single copper atom substituted into the rhodium lattice 3.7 Å beneath the (100) face by RPBE on rescaled rev-vdW-DF2 geometries (remark: the same calculation in rev-vdW-DF2 missed its lab check on pure metals) → substitutional formation energy E_form (Cu supplied by solid copper, Rh removed to solid rhodium) 0.35 eV
amorphous InGaZnO4 generated with a cooling rate of 270 K/ps, O atom (bonded to 2 Ga and 2 Zn; 3.45 Å from the defect) at interstitial H (charge +1; as a hydroxyl; nearest metals In at 2.5 Å, Zn at 2.5 Å, Zn at 2.7 Å, Zn at 2.7 Å and In at 2.7 Å) by r²SCAN (remark: such values missed their lab check; a learned potential made the glass) → nuclear quadrupole coupling constant C_Q of ¹⁷O 2.66 MHz, EFG asymmetry parameter η 0.56